DFT results

Q: What does r2SCAN+rVV10 give for LaAuSnS [R-3m]?
A: The La 5d contribution to N(E_F) in states per eV per La atom is 0.17, the La 4f contribution to N(E_F) in states per eV per La atom is 0.026, the Au 5d contribution to N(E_F) in states per eV per Au atom is 0.067, the Sn 5s contribution to N(E_F) in states per eV per Sn atom is 0.039, the Sn 5p contribution to N(E_F) in states per eV per Sn atom is 0.55 and the S 3p contribution to N(E_F) in states per eV per S atom is 0.037.

Q: What does r2SCAN+rVV10 give for HfTaSe4 [C2/m]?
A: The Hf 5d contribution to N(E_F) in states per eV per Hf atom is 0.40, the Ta 5d contribution to N(E_F) in states per eV per Ta atom is 1.03 and the Se 4p contribution to N(E_F) in states per eV per Se atom is 0.12.

Q: What does DFT-r2SCAN give for orthorhombic Ta14NbRu [Cmmm, orthorhombic]?
A: The Ta 5d contribution to N(E_F) in states per eV per Ta atom is 0.91, the Nb 4d contribution to N(E_F) in states per eV per Nb atom is 1.04 and the Ru 4d contribution to N(E_F) in states per eV per Ru atom is 0.40.

Q: What does r2SCAN+rVV10 give for rhombohedral La3FeBi [R3m, rhombohedral]?
A: The La 5d contribution to N(E_F) in states per eV per La atom is 0.85, the La 4f contribution to N(E_F) in states per eV per La atom is 0.098, the Fe 3d contribution to N(E_F) in states per eV per Fe atom is 0.50, the Bi 6s contribution to N(E_F) in states per eV per Bi atom is 0.010 and the Bi 6p contribution to N(E_F) in states per eV per Bi atom is 0.088.

Task: estimate the DFT-r2SCAN result for monoclinic Ti3Pd4As4 [Pm, monoclinic].
Answer: Ti 3d contribution to N(E_F) in states per eV per Ti atom 0.45, Pd 4d contribution to N(E_F) in states per eV per Pd atom 0.087, As 4s contribution to N(E_F) in states per eV per As atom 0.004 and As 4p contribution to N(E_F) in states per eV per As atom 0.076

Task: estimate the DFT-r2SCAN result for antiperovskite SrPt3P.
Answer: Sr 4d contribution to N(E_F) in states per eV per Sr atom 0.11, Pt 5d contribution to N(E_F) in states per eV per Pt atom 0.42 and P 3p contribution to N(E_F) in states per eV per P atom 0.53

Q: What does r2SCAN+rVV10 give for monoclinic Au2PoS [Cm, monoclinic]?
A: The Au 5d contribution to N(E_F) in states per eV per Au atom is 0.054, the Po 6p contribution to N(E_F) in states per eV per Po atom is 0.23 and the S 3p contribution to N(E_F) in states per eV per S atom is 0.15.

Task: estimate the DFT-r2SCAN result for orthorhombic SrAgGa2 [Cmcm, orthorhombic].
Answer: Sr 4d contribution to N(E_F) in states per eV per Sr atom 0.35, Ag 4d contribution to N(E_F) in states per eV per Ag atom 0.049, Ga 4s contribution to N(E_F) in states per eV per Ga atom 0.044 and Ga 4p contribution to N(E_F) in states per eV per Ga atom 0.39

Q: What does DFT-r2SCAN give for SrYPt2 [P4/mmm]?
A: The Sr 4d contribution to N(E_F) in states per eV per Sr atom is 0.44, the Y 4d contribution to N(E_F) in states per eV per Y atom is 0.60 and the Pt 5d contribution to N(E_F) in states per eV per Pt atom is 0.13.

Task: estimate the DFT-r2SCAN result for monoclinic Sc5HfC4 [C2/m, monoclinic].
Answer: Sc 3d contribution to N(E_F) in states per eV per Sc atom 0.22, Hf 5d contribution to N(E_F) in states per eV per Hf atom 0.25 and C 2p contribution to N(E_F) in states per eV per C atom 0.075

Task: estimate the DFT-r2SCAN result for monoclinic RhTi2Se4 [C2/m, monoclinic].
Answer: Rh 4d contribution to N(E_F) in states per eV per Rh atom 0.92, Ti 3d contribution to N(E_F) in states per eV per Ti atom 0.97 and Se 4p contribution to N(E_F) in states per eV per Se atom 0.17

Q: What does DFT-r2SCAN give for tetragonal Sc5P4S [I4/m, tetragonal]?
A: The Sc 3d contribution to N(E_F) in states per eV per Sc atom is 0.30, the P 3p contribution to N(E_F) in states per eV per P atom is 0.056 and the S 3p contribution to N(E_F) in states per eV per S atom is 0.035.

Q: What does DFT-r2SCAN give for monoclinic Y6P2Se3S [C2/m, monoclinic]?
A: The Y 4d contribution to N(E_F) in states per eV per Y atom is 0.51, the P 3p contribution to N(E_F) in states per eV per P atom is 0.060, the Se 4p contribution to N(E_F) in states per eV per Se atom is 0.068 and the S 3p contribution to N(E_F) in states per eV per S atom is 0.039.

Q: What does DFT-r2SCAN give for monoclinic Zr8Sn2Sb [C2/m, monoclinic]?
A: The Zr 4d contribution to N(E_F) in states per eV per Zr atom is 1.06, the Sn 5s contribution to N(E_F) in states per eV per Sn atom is 0.026, the Sn 5p contribution to N(E_F) in states per eV per Sn atom is 0.23, the Sb 5s contribution to N(E_F) in states per eV per Sb atom is 0.011 and the Sb 5p contribution to N(E_F) in states per eV per Sb atom is 0.092.

Q: What does r2SCAN+U give for Ca3EuMn2O8 [P4mm]?
A: The Ca 3d contribution to N(E_F) in states per eV per Ca atom is 0.006, the Eu 5d contribution to N(E_F) in states per eV per Eu atom is 0.018, the Eu 4f contribution to N(E_F) in states per eV per Eu atom is 4.71, the Mn 3d contribution to N(E_F) in states per eV per Mn atom is 0.25 and the O 2p contribution to N(E_F) in states per eV per O atom is 0.056.

Task: estimate the DFT-r2SCAN result for Zr4Ru2N [Fd-3m].
Answer: Zr 4d contribution to N(E_F) in states per eV per Zr atom 0.34, Ru 4d contribution to N(E_F) in states per eV per Ru atom 0.31 and N 2p contribution to N(E_F) in states per eV per N atom 0.027